Calculated properties

Within r2SCAN+rVV10 shifted to the HSE06 gap, Tl3TbBi2Te6 (C2/m) is found to have a RI at 589 nm (42° from the c axis) of 6.11, a real part of the refractive index for E ∥ b at 589 nm of 6.40 and a real part of the refractive index at 589 nm with the electric field 24° off the a axis of 6.74.

Within r2SCAN shifted to the HSE06 gap+SOC, BaBiAlS₄ (P2₁/m, no. 11) is found to have a real part of the refractive index for E ∥ b at 589 nm of 2.88, a refractive index along a* (λ = 589 nm) of 2.96 and an index of refraction for c-polarized light (589 nm) of 2.97.